Computed values

Crystal  Space group  Case  Functional  Remark  Fermi contact hyperfine parameter a of ¹¹⁵In [MHz]  Anisotropic ¹¹⁵In hyperfine interaction constant b (A∥ = a + 2b) [MHz]
indium gallium zinc oxide  #10  zinc monovacancy, Ga and Zn ordered in rows, charge -1, spin 1/2, about Cs symmetry, nucleus: In with 6 O at 2.14 to 2.21 Å, 3.98 Å from the atom with the most spin  DD-PBE0 on HSE06 geometries  this charge is never the stable one; the isotropic part lacks core polarization  -13.5  -0.23